{"formula": "Al3 Ti4", "sg": "Cmmm, #65", "xc": "HSE", "electronic density of states near the Fermi level (within about 0.4 eV) [states/eV per atom]": 0.447}
{"formula": "Al2 C4 Ta5 W1", "sg": "P3̄m1, #164", "case": "neutral V_{W}, supercell of 48 atoms", "xc": "GGA-PBEsol", "electronic density of states near the Fermi level (within about 0.4 eV) [states/eV per atom]": 0.264}
{"formula": "Hf2 Nb1 Sb1", "sg": "P4/mmm, #123", "case": "Ta_{Nb}, Ta doping level: 25%", "xc": "HSE", "electronic density of states near the Fermi level (within about 0.4 eV) [states/eV per atom]": 0.494}
{"formula": "Ti8C4NO3", "sg": "R-3m", "case": "Si substituting for C (site 1 of 2), 25% Si", "xc": "r2SCAN+rVV10", "electronic density of states near the Fermi level (within about 0.4 eV) [states/eV per atom]": 0.398}
{"formula": "Cu3 Sb1 Se4", "sg": "P4̄3m, #215", "xc": "r2SCAN+rVV10", "electronic density of states near the Fermi level (within about 0.4 eV) [states/eV per atom]": 0.380}
{"formula": "Ni8Ge3Si", "sg": "Imm2", "case": "neutral Ni vacancy (site 2 of 5), 36-atom cell", "xc": "optB86b-vdW", "electronic density of states near the Fermi level (within about 0.4 eV) [states/eV per atom]": 0.549}
{"formula": "In3 Ir1 Rh2", "sg": "Cmmm, #65", "xc": "GGA-PBEsol", "electronic density of states near the Fermi level (within about 0.4 eV) [states/eV per atom]": 0.350, "Hill-averaged shear modulus GH [GPa]": 66.57, "Hill Young's modulus EH [GPa]": 178.2, "Poisson's ratio (Voigt–Reuss–Hill average)": 0.338, "polycrystalline longitudinal sound velocity [km s⁻¹]": 4.650, "transverse acoustic velocity vT in polycrystalline form [km s⁻¹]": 2.300}
{"formula": "TaS₂ (tantalum disulphide)", "sg": "R3̄m, #166", "case": "Zn_{Ta}, Zn doping level: 12.5%", "xc": "r2SCAN-L", "remark": "doubtful", "electronic density of states near the Fermi level (within about 0.4 eV) [states/eV per atom]": 0.370}
{"formula": "Au1 Ca3 Ge2 In3", "sg": "P31m, #157", "case": "neutral Au_{Ge}, supercell of 27 atoms", "xc": "AM05", "electronic density of states near the Fermi level (within about 0.4 eV) [states/eV per atom]": 0.302}
{"formula": "Mo1 W3", "sg": "C2/m, #12", "case": "neutral V_{W} (site 2 of 3), supercell of 32 atoms", "xc": "HSE", "electronic density of states near the Fermi level (within about 0.4 eV) [states/eV per atom]": 0.388}
{"formula": "S4 Se1 Sn2 Te1 Ti1", "sg": "Cm, #8", "xc": "rVV10", "electronic density of states near the Fermi level (within about 0.4 eV) [states/eV per atom]": 0.242, "Hill-averaged shear modulus GH [GPa]": 16.49, "Hill Young's modulus EH [GPa]": 42.01, "highest zone-center phonon frequency of the computed cell [1/cm]": 328.0, "enthalpy of mixing ΔH_mix from the C2/m end members Sn₂TiS₄Se₂ and Sn₂TiS₄Te₂ [meV atom⁻¹]": -11.68, "Poisson's ratio (Voigt–Reuss–Hill average)": 0.274}
{"formula": "Au1 Pt6 Sn1", "sg": "P4/mmm, #123", "case": "Cu_{Au}, 1/4 substitution", "xc": "r²SCAN", "electronic density of states near the Fermi level (within about 0.4 eV) [states/eV per atom]": 0.839}
{"formula": "Nb2 S7 Te1 W2", "sg": "Cm, #8", "xc": "GFN1-xTB (tight binding)", "electronic density of states near the Fermi level (within about 0.4 eV) [states/eV per atom]": 0.784}
{"formula": "Hf1 Ni4 Ti1", "sg": "F4̄3m, #216", "case": "Cu_{Ni}, 1/16 substitution", "xc": "DFT-LDA", "electronic density of states near the Fermi level (within about 0.4 eV) [states/eV per atom]": 1.128}
{"formula": "La4 Pt1 S2 Se1", "sg": "P2/m, #10", "case": "Te_{Se}, 1/4 substitution", "xc": "r²SCAN", "electronic density of states near the Fermi level (within about 0.4 eV) [states/eV per atom]": 0.651}
{"formula": "B3 Co4", "sg": "C2/c, #15", "case": "neutral V_{Co} (site 1 of 2), supercell of 42 atoms", "xc": "r2SCAN+rVV10", "electronic density of states near the Fermi level (within about 0.4 eV) [states/eV per atom]": 0.608, "spin polarisation in the vicinity of the Fermi level [%]": -39.62, "total magnetic moment per cell [μ_B]": 21.16, "largest atomic spin magnetic moment [μ_B]": 1.253}